Calculated properties

Crystal & Functional & Remark & Result \\
\hline
Cmcm NiB(010) on Cm AlGa3N4(010) [wurtzite (11-20)] & r2SCAN+rVV10 & this method failed a lab check: work of separation & interfacial work of separation 1.60 J/m² \\
F-43m BAs(111)B on P63mc CdBr2(0001) [4H polytype] & r2SCAN+rVV10 & - & interfacial work of separation 0.205 J/m²; shortest distance across the interface 3.77 Å \\
Im-3m Na(100) on P4/mmm BaNb4O6(001) & r2SCAN+rVV10 & - & interfacial work of separation 1.34 J/m²; shortest distance across the interface 2.46 Å; contact potential difference Φ(film) − Φ(substrate) -0.482 eV \\
orthorhombic ditungsten carbide (010) on top of hexagonal tungsten carbide (11-20) & r2SCAN+rVV10 & - & interfacial work of separation 5.82 J/m²; shortest distance across the interface 2.07 Å; contact potential difference Φ(film) − Φ(substrate) -0.0602 eV \\
ilmenite-type calcium stannate (0001) on top of cubic lithium telluride (111) & r2SCAN+rVV10 & - & interfacial work of separation 1.06 J/m²; shortest distance across the interface 1.98 Å; interface dipole potential -2.98 eV \\
hexagonal tungsten mononitride (10-10) on top of rhombohedral cadmium cyanamide (11-20), fit 3 & r2SCAN+rVV10 & this method failed a lab check: work of separation & interfacial work of separation 0.847 J/m² \\
face-centered cubic silver(111) on top of tetragonal Ca4As2O(001), fit 2 & r2SCAN+rVV10 & this method failed a lab check: work of separation & interfacial work of separation 1.07 J/m² \\
Fm-3m BaSe(100) on Fm-3m Na2Se(110) & r2SCAN+rVV10 & - & interfacial work of separation 0.656 J/m²; shortest distance across the interface 2.98 Å; interface dipole potential -0.506 eV \\
rhombohedral alumina(01-12) on top of orthorhombic barium iodide (001), fit 2 & r2SCAN+rVV10 & - & interfacial work of separation 0.567 J/m²; shortest distance across the interface 2.70 Å; interface dipole potential 0.443 eV \\
Pmc21 ScAlN2(010) [wurtzite (10-10)] on P21/c TaON(100), fit 2 & r2SCAN+rVV10 & - & interfacial work of separation 1.49 J/m²; shortest distance across the interface 1.88 Å; interface dipole potential -2.29 eV \\
α-Mg3Sb2(01-11) on top of stannite Cu2CdGeTe4(001), fit 2 & r2SCAN+rVV10 & - & interfacial work of separation 0.549 J/m²; shortest distance across the interface 2.53 Å; interface dipole potential -0.00638 eV \\
titanium dioxide (110) [P42/mnm] on top of tetragonal Ba2ZrO4(110), fit 2 & r2SCAN+rVV10 & - & interfacial work of separation 1.60 J/m²; shortest distance across the interface 1.80 Å; interface dipole potential 1.67 eV \\
cubic V3Sn(110) on top of α-W(110), fit 2 & r2SCAN+rVV10 & - & interfacial work of separation 6.01 J/m²; shortest distance across the interface 2.51 Å; contact potential difference Φ(film) − Φ(substrate) -1.17 eV \\
cubic Pd3Sn(100) on top of fcc gold(100), fit 2 & r2SCAN+rVV10 & - & interfacial work of separation 3.60 J/m²; shortest distance across the interface 2.81 Å; contact potential difference Φ(film) − Φ(substrate) -0.160 eV \\
cubic lanthanum aluminate (110) on top of cubic bismuth orthosilicate (110) & r2SCAN+rVV10 & - & interfacial work of separation 1.36 J/m²; shortest distance across the interface 1.88 Å; interface dipole potential 0.801 eV \\
orthorhombic InGaN2(010) [wurtzite (10-10)] on top of cubic silicon(100), fit 2 & r2SCAN+rVV10 & - & interfacial work of separation 2.28 J/m²; shortest distance across the interface 1.78 Å; interface dipole potential -0.548 eV \\
Pm-3n Nb3Au(100) on Pnma Sr2Sn(100) & r2SCAN+rVV10 & this method failed a lab check: work of separation & interfacial work of separation 1.96 J/m² \\
monoclinic xenon tetrafluoride (10-2) on top of tetragonal copper indium diselenide (110) & r2SCAN+rVV10 & - & interfacial work of separation 1.31 J/m²; shortest distance across the interface 1.91 Å; interface dipole potential 3.13 eV \\
monoclinic tantalum triselenide (001) on top of face-centered cubic silver(110) & r2SCAN+rVV10 & - & interfacial work of separation 1.08 J/m²; shortest distance across the interface 2.57 Å; contact potential difference Φ(film) − Φ(substrate) 1.47 eV \\
cubic ZrRu(100) on top of cubic calcium sulfide (100) & r2SCAN+rVV10 & this method failed a lab check: work of separation & interfacial work of separation 1.64 J/m² \\
cubic titanium nitride (100) on top of tetragonal magnesium silicon arsenide (001) & r2SCAN+rVV10 & this method failed a lab check: work of separation & interfacial work of separation 0.991 J/m² \\
bcc molybdenum(110) on top of cubic silicon(110) & r2SCAN+rVV10 & this method failed a lab check: work of separation & interfacial work of separation 4.01 J/m² \\
hexagonal ruthenium(10-10) on top of cubic titanium nitride (100) & r2SCAN+rVV10 & - & interfacial work of separation 3.06 J/m²; shortest distance across the interface 2.10 Å; contact potential difference Φ(film) − Φ(substrate) 1.95 eV \\
P-4m2 AlInP2(100) [zincblende (110)] on P-3m1 BaMg2As2(0001) & r2SCAN+rVV10 & - & interfacial work of separation 0.926 J/m²; shortest distance across the interface 2.46 Å; interface dipole potential 1.23 eV \\